Computed values

bare monoclinic ZrO2(-111), Cl atom (in CH3Cl2Si; bonded to Si, and to Zr of the surface; one of 2 alike) of reacted SiMeCl3 (split into CH3Cl2Si (on O and Zr) and Cl (on Zr)), coverage 0.75 per nm² by r2SCAN on r2SCAN+rVV10 geometries (remark: other products may be lower) -> Bader effective charge of chlorine in the ground state -0.75 e, Bader atomic charge q(Cl) in the core-hole final state, hole charge counted 0.00 e, adsorbate's uptake of Bader electrons in response to core ionisation (overstates the charge transfer) 0.17
hydroxylated wurtzite ZnO(0001) with a bridging OH density of 5.6 × 10¹⁴ cm⁻², Cl atom (bonded to Zn of the surface) of the adsorbed product of the step O-SnCl3* + H2O → O-SnCl2(OH)* + HCl (earlier: SnCl4 binds at O-H and loses Cl as HCl), coverage 0.92 × 10¹⁴ cm⁻² by r2SCAN on r2SCAN+rVV10 geometries (remark: the slab has an unscreened polarization field; the product may have lower forms) -> Bader effective charge of chlorine in the ground state -0.67 e, Bader atomic charge q(Cl) in the core-hole final state, hole charge counted 0.03 e, adsorbate's uptake of Bader electrons in response to core ionisation (overstates the charge transfer) 0.26
clean monoclinic HfO₂(001) slab, Cl atom (bonded to Cl, and to Hf of the surface) of intact adsorbed Cl2, coverage 0.95 × 10¹⁴ cm⁻² by r2SCAN on r2SCAN+rVV10 geometries (remark: the surface is metastable, as it has a lower form; partly dissociated, with a bond stretched by over 18%; at best metastable, as a reacted form is lower; a bond of the surface opens) -> Bader effective charge of chlorine in the ground state -0.41 e, Bader atomic charge q(Cl) in the core-hole final state, hole charge counted 0.13 e, adsorbate's uptake of Bader electrons in response to core ionisation (overstates the charge transfer) 0.41
H_fcc/Ru(0001) at θ_H = 1, Cl atom (bonded to Ga; one of 3 alike) of intact adsorbed GaCl3, coverage 0.99 × 10¹⁴ cm⁻² by r2SCAN on r2SCAN+rVV10 geometries -> Bader effective charge of chlorine in the ground state -0.57 e, Bader atomic charge q(Cl) in the core-hole final state, hole charge counted 0.06 e, adsorbate's uptake of Bader electrons in response to core ionisation (overstates the charge transfer) 0.49
clean AlN(101̄0) surface, Cl atom (bonded to Al of the surface) of reacted Si2Cl6 (split into Cl4Si2 (on Al and N) and 2 × Cl (on Al)), coverage 1.08 × 10¹⁴ cm⁻² by r2SCAN on r2SCAN+rVV10 geometries (remark: other products may be lower) -> Bader effective charge of chlorine in the ground state -0.83 e, Bader atomic charge q(Cl) in the core-hole final state, hole charge counted -0.02 e, adsorbate's uptake of Bader electrons in response to core ionisation (overstates the charge transfer) 0.16
chlorine-passivated Si₀.₅Ge₀.₅(100)-2×1 surface (one Cl on each dimer atom), surface Cl atom (bonded to Si of the adsorbate; 3.6 Å above the adsorbate-free surface's top heavy atom) beside reacted Si2H6 (split into ClH3Si (with Cl from the slab, with no bond to the surface) and SiH3 (on Ge)), coverage 0.82 × 10¹⁴ cm⁻² by r2SCAN on r2SCAN+rVV10 geometries (remark: one random arrangement of the alloy; other products may be lower) -> Bader effective charge of chlorine in the ground state -0.77 e, Bader atomic charge q(Cl) in the core-hole final state, hole charge counted 0.03 e
fluorinated β-Ga2O3(010), with 2.9 terminal F and 8.7 bridging F per nm², Cl atom (bonded to 2 Ga of the surface) of reacted HfCl4 (split into Cl3Hf (on F and Ga) and Cl (on Ga)), coverage 0.73 per nm² by r2SCAN on r2SCAN+rVV10 geometries (remark: the surface is metastable, as it has a lower form; other products may be lower) -> Bader effective charge of chlorine in the ground state -0.53 e, Bader atomic charge q(Cl) in the core-hole final state, hole charge counted 0.10 e, adsorbate's uptake of Bader electrons in response to core ionisation (overstates the charge transfer) 0.30
clean Cu(100), Cl atom (in Cl2HSi; bonded to Si) of reacted SiHCl3 (split into Cl2HSi (on Cu) and Cl (on Cu)), coverage 0.99 × 10¹⁴ cm⁻² by r2SCAN on r2SCAN+rVV10 geometries (remark: other products may be lower) -> Bader effective charge of chlorine in the ground state -0.73 e, Bader atomic charge q(Cl) in the core-hole final state, hole charge counted -0.06 e, adsorbate's uptake of Bader electrons in response to core ionisation (overstates the charge transfer) 0.66